Simulation summary

Within PBEsol on r2SCAN+rVV10 geometries, a free-standing (100) film of 8 cation layers cut from tetragonal (P42/nmc) Hf0.5Zr0.5O2 (indexed on a 3.6 × 3.6 × 5.2 Å cell, Hf and Zr in alternate planes, in-plane lattice relaxed, with areas as cut, bare) (remark: not checked against measurements) is found to have an energy of the crystal that it was cut from relative to the bulk monoclinic (P21/c) phase of 106.7 meV per cation.
Within one-shot HSE06 on r2SCAN+rVV10 orbitals and geometries, a free-standing (100) slab of tetragonal (P42/nmc) ZrO2 with 4 cation layers (Miller indices referred to a 3.6 × 3.6 × 5.2 Å cell, clean surface) (remark: not checked against measurements) is found to have an energy of the crystal that it was cut from relative to the bulk monoclinic (P21/c) phase of 96.6 meV per cation.
a free-standing (001) slab of polar orthorhombic (Pca21) HfO2 with 6 cation layers (2 × (2 F in place of one O) on each side of the 26 Å² cell, polar c-axis, sides named by the as-cut polarization direction) was studied in r2SCAN+rVV10 (remark: not checked against measurements), where its energy of the crystal that it was cut from relative to the bulk monoclinic (P21/c) phase equals 44.8 meV per cation.